First-principles data

Calculations on the AgAs₂(001) surface in #14 (slab thickness = 7.7 Å) with mTASK yield a calculated VBM–CBM gap of 0.00 eV.

Calculations on the Pd₈SbP₂(100) surface in #12 (slab thickness = 10.6 Å) with r2SCAN+SOC yield a calculated VBM–CBM gap of 0.00 eV.

With B1WC, we obtain for InGa3AsPSb2 in I212121 a calculated VBM–CBM gap of 0.59 eV.

Calculations on a (010) film of Cs4PtO4 (about 13 Å thick (on the ordered crystal's own axes)) with r²SCAN yield a calculated VBM–CBM gap of 0.00 eV.

With HISS, we obtain for a 2D slab of TaWO₄ in #8 (1L) a calculated VBM–CBM gap of 0.00 eV.

With HISS, we obtain for Ba₄Pb₂Bi₅ in #10 a calculated VBM–CBM gap of 0.00 eV.

With HSE, we obtain for a film, in (100) orientation, of CuAl₈ (around 8 Å thick, {110} surface in the parent cubic setting, substitutional Ga on the outermost Al sites) a calculated VBM–CBM gap of 0.00 eV.

With GGA-PBEsol, we obtain for LiBeSb in P4/nmm a calculated VBM–CBM gap of 0.61 eV.

With GGA-PBEsol, we obtain for MnFe4Ni2Ga in Amm2 (remark: doubtful) a calculated VBM–CBM gap of 0.00 eV.

Calculations on a (100) film of Zr4N5 (about 11 Å thick, with C for the outermost N) with GGA-PBEsol yield a calculated VBM–CBM gap of 0.00 eV.

As measured, CoGe2 (phase not stated) has a band gap of 0 eV (metallic, no gap). Calculations on CoGe2 in C2/m with HSE yield a calculated VBM–CBM gap of 0.00 eV.

Calculations on the Ti₃InAl₂(110) surface in #123 (slab thickness = 4.0 Å) with GGA-PBEsol yield a calculated VBM–CBM gap of 0.00 eV.